[r²SCAN] amorphous InGaZnO4 (a-InGaZnO4), O atom (bonded to 1 In, 1 Ga and 1 Zn; 3.24 Å from the defect) at interstitial H (charge -1; as a hydroxyl; nearest metals Zn at 2.5 Å, Ga at 2.6 Å, Ga at 2.6 Å, Zn at 2.7 Å and In at 3.0 Å) (remark: not checked against measurements; a learned potential made the glass; it may ionize in a larger cell; metals trap two of the electrons, and in HSE06 such forms are almost never as stable as charge +1; includes a lasting rearrangement of the glass; without the cell's charged background, about 0.2 eV higher per unit of positive charge; with the core hole its sign may differ): initial-state ΔBE(O 1s) vs. the O mean in the defect-free film = -0.42 eV, initial-state contribution to the O 1s binding energy shift, referenced to the same atom with no defect present = -0.15 eV